Simulation summary

According to r2SCAN+rVV10, trigonal AuSbSn2 (space group P-3m1, no. 164) (remark: doubtful) has a mean carrier speed at the Fermi energy of 10.51 10⁵ m/s. At the WC level, cubic RuCoGa2 (space group Fm-3m, no. 225) shows a mean carrier speed at the Fermi energy of 5.505 10⁵ m/s. According to LDA+SOC, tetragonal ordered InSb0.5P0.5 (space group P4mm, no. 99) has a mean carrier speed at the Fermi energy of 4.907 10⁵ m/s. At the vdW-DF level, tetragonal ZnSiSb2 (space group P4/mmm, no. 123) (on the lattice of ZnSiBi2) (remark: doubtful) shows a mean carrier speed at the Fermi energy of 8.592 10⁵ m/s.